Computed values

| formula | space group | system | method | result |
|---|---|---|---|---|
| orthorhombic Ca2Sr2SbBr5 | Immm, #71 | - | r2SCAN+rVV10 | crystal density 3.93 g/cc; decomposition energy ΔE_d (compound minus competing phases) 24 meV per atom; crystal binding energy relative to isolated atoms 3.95 eV atom⁻¹ |
| NiAs-type TiTe | P63/mmc | no spin | r2SCAN+rVV10 | crystal density 6.92 g/cc; crystal binding energy relative to isolated atoms 4.42 eV atom⁻¹; electronic density of states at the Fermi level N(E_F) 0.765 per eV per atom |
| rhombohedral HfAl3ZnN5 | R3m, #160 | - | r2SCAN+rVV10 | crystal density 5.89 g/cc; decomposition energy ΔE_d (compound minus competing phases) 87 meV per atom; crystal binding energy relative to isolated atoms 5.77 eV atom⁻¹ |
| YHO | P4/nmm | - | r2SCAN | crystal density 4.69 g/cc; decomposition energy ΔE_d (compound minus competing phases) 10 meV per atom; crystal binding energy relative to isolated atoms 5.59 eV atom⁻¹ |